Q: What does r2SCAN+rVV10 give for trigonal CaMg2As2(0001) on top of trigonal CaCd2As2(0001), fit 2?
A: The work of separation is 1.51 J/m², the shortest distance across is 2.75 Å and the interface dipole is -0.771 eV.

Q: What does r2SCAN with HSE06 band edges give for an YSi/Si(110) stack, with Pd segregation (remark: this method failed a lab check: a barrier's change on adding atoms)?
A: The electron barrier is 0.577 eV and the hole barrier is 0.542 eV.